r2SCAN+rVV10 run on CdCaBaCl6 (P-31c) finished: valence-band separation E_v1 − E_v2 = 0.00 eV
r2SCAN+rVV10 run on BaSb (P-6m2) finished: hole eff. mass (ab plane) = 1.2 m₀, hole mass parallel to the c-axis = 0.44 m₀